crystal  symmetry  functional  result
Na2NbSbO6  P21/c  r2SCAN meta-GGA  electronic dielectric constant 4.35; lowest zone-center optical phonon frequency 106 cm-1; max. Gamma-point phonon frequency (incl. LO/TO splitting) 880 cm-1; mean polar phonon frequency 214 cm-1
half-Heusler yttrium platinum antimonide  -  r2SCAN meta-GGA  electronic dielectric constant 17.91; lowest zone-center optical phonon frequency 125 cm-1; max. Gamma-point phonon frequency (incl. LO/TO splitting) 187 cm-1